Calculated properties

Calculations on vacancy-mediated migration of antimony in titanium in P6$_3$/mmc (on Ti's site, paired with a vacancy of Ti) with r2SCAN yield a transition-state antimony magnetic moment of 0 μ_B, a transition-state relaxation volume of -2.3 Å3 and a nearest antimony-titanium distance at the transition state of 2.68 Å.
With rev-vdW-DF2, we obtain for the band of the O-H stretch of hydrogen-bonded OH bonded to Si (2 modes per cell) at the reacting site before the step Hf-O-H* + GaMe3 → Hf-O-GaMe2* + CH4 (earlier: HfCl4 binds at O-H and loses Cl as HCl, then H2O replaces the grafted group's Cl with OH, releasing HCl (three times)) on α-cristobalite SiO2(101) with 4.9 single silanols per nm² (1.6 nm² cell) an average length of the stretching bonds of 0.995 Å.
With r2SCAN, we obtain for an O atom (bonded to 2 Ga and 2 Zn; 3.12 Å from the defect) (the higher in shift of 2 such) at an O vacancy holding two H (charge 0; as two H on metals; the missing O was bonded to 2 Ga and 1 Zn; nearest metals Ga at 1.8 Å, Ga at 1.9 Å, Zn at 2.4 Å, Zn at 2.6 Å and Ga at 3.4 Å) in amorphous Ga-Zn oxide (Ga:Zn = 1:1) (remark: not checked against measurements; a learned potential made the glass; includes a lasting rearrangement of the glass; with the core hole its sign may differ) an initial-state O 1s core-level shift (CLS) from the mean O binding energy in the defect-free film of 0.58 eV and a defect-induced initial-state shift in the O 1s binding energy of the same atom of -0.02 eV.
Calculations on the reaction Ir(CH2CHCHCH2)(Cp)* + O* → Ir(CH2CHCHCH2)* + cyclo[CH(O)CHCHCHCH]* on Ir(211) precovered with 7.7 O per nm² (1.82 nm² cell) with harmonic transition-state theory on RPBE//rev-vdW-DF2 (remark: the path's real top is probably higher; only an estimate, as no saddle converged; may be too fast, as any rise to the separated fragments isn't counted) yield a log₁₀(k$_1$/s⁻¹), forward step, per site with θ = 1 for each adsorbed reactant, T = 200 °C of -12.2, a log₁₀(k$_1$/s⁻¹), forward step, per site with θ = 1 for each adsorbed reactant, T = 300 °C of -7.6 and a log₁₀(k$_1$/s⁻¹), forward step, per site with θ = 1 for each adsorbed reactant, T = 400 °C of -4.4.
Calculations on atomic C on the Si-terminated MnP-type RhSi(011) surface (axes b < a < c, 1.3 C atoms/nm², most stable site) with rev-vdW-DF2 yield a vertical offset of C above the highest atoms of the clean substrate of 0.83 Å, a distance from the carbon atom to its nearest silicon neighbor of 1.84 Å, a distance from the carbon atom to its nearest rhodium neighbor of 2.17 Å and a Bader effective charge of C of -1.57 e.
Calculations on the recoil ejection of N from the surface of bare cubic TaN(100) (kick 50° from the outward normal at a random open azimuth to the N atom, which has 5 N-Ta bonds to the surface and is outermost, 0.77 nm² cell at 0 K) with r2SCAN+rVV10 on r2SCAN geometries (remark: not checked against measurements; r2SCAN probably overstates the slab's magnetism) yield an energy required to fully detach neutral N without re-optimisation of any atomic positions of 7.56 eV.
Calculations on interstitial H near the interface of Si2N2O on Si(001) (5.6 Å into the Si from interface 1, bonded to 2 Si at charge +1, bonded to 1 Si at charge -1) with HSE06 (remark: one site in one model; a metastable level; this method missed its lab check) yield a vertical charge transition level above the Si VBM (charge 0 → +1) of 0.86 eV, an E(q = +1, geometry of q = 0) − E(q = +1, relaxed geometry) of 0.09 eV and a mass-weighted structural difference between the equilibrium geometries in charge states +1 and 0 of 1.0 amu^½ Å.
Calculations on the aqueous cleavage of the Sn-O bond of Sn(OH)3-OSn(OH)2CH3 (a cluster model of a tin-oxo resist) by HF (3 further explicit waters, etchant at 1 mol/L, an alternative to the lowest path found, a path on which the metal first binds the new group) with r2SCAN-D4/SMD//B3LYP-D4 (remark: this method missed its lab check; the metal has fewer neighbors than in many solids, so may react far more easily than its film; the metal may hold too few waters; ωB97M-V's barriers on metals are below measured ones; forms with a further bridge, which can be much lower, were left out) yield a maximum Gibbs energy rise from the reactants or any minimum to a later transition state at 25 °C of 38.1 kJ/mol.
With RPBE//rev-vdW-DF2, we obtain for the reaction AlI3* → AlI2* + I* on Al/Rh-terminated RhAl(110) precovered with 4.9 I per nm² (1.01 nm² cell) (remark: an adsorbed state may be short-lived; the barrier may be too high, as the path starts above the reactants' lowest state; no saddle, and the path may rise further; the reactant is unbound in this method, so this means little) a peak energy of the proposed reaction pathway with respect to the adsorbed reactant of 0.48 eV.
Calculations on SiH$_2$I$_2$ on Si-terminated Mo$_3$Si(110) with 8.9 preadsorbed Si atoms per nm² (1.35 nm² cell) with rev-vdW-DF2 yield an intra-adsorbate I–Si bond length of 2.46 Å and an intra-adsorbate Si–H bond length of 1.49 Å.
With optB88-vdW on rev-vdW-DF2 geometries, we obtain for an ordered monolayer of the phosphonic acid C6H2F5O3P (R-PO(OH)2 → RPO3H* + H*, R = pentafluorophenyl, H* on a surface anion) on bare wurtzite ZnO(10-10) (2.98 molecules per nm², 1 per cell) (remark: this kind of calculation missed its lab check; such changes were mostly too negative) a ΔWF upon coating (vacuum-level offset, band bending not included) of 0.94 eV.
With r2SCAN-D4/SMD//B3LYP-D4, we obtain for Ge–S bond oxidation in GeH$_2$(OH)-SGeH$_3$ (GeS$_2$ cluster model) by aqueous H$_2$O$_2$ (3 further explicit waters, etchant at 1 mol/L, multistep oxidation) (remark: this method missed its lab check; the change with temperature is unreliable; B3LYP-D4 and ωB97M-V disagree, so the saddle may be misplaced) a log₁₀(k$_{TST}$/s⁻¹) per bond (80 °C, [etchant] = 1 M) of -1.2.